tin-doped Si₃Ge (P-4m2) with [Sn_Si] = 1.5×10²¹ cm⁻³ (4.17% of that sublattice), ordered alloy, periodic array of neutral dopants, site beside 2 Si and 2 Ge, at the undoped r2SCAN lattice, site symmetry mm2, no spin-orbit coupling by HSE06 on r2SCAN geometries (remark: not checked against measurements; another form is close in energy, and other methods may prefer it) → number of free charge carriers in the host bands per impurity atom 0.00, calculated energy gap between the highest occupied and lowest unoccupied bands of the doped cell on the k-point mesh 0.821 eV
heavily doped InGaZnO₄ (R3m) in which 1.4×10²¹ antimony atoms per cm³ replace 11.1% of the gallium atoms, Ga/Zn layer-ordered crystal, periodic neutral dopants, pristine r2SCAN cell, no SOC by LAK on r2SCAN geometries (remark: not checked against measurements; one dopant per cell can't show mixed charge states) → number of free charge carriers in the host bands per impurity atom 0.00